- CuPt-ordered Ga0.5Al0.5As, 1.5 GPa: MS2 atomic volume 23 Å³/atom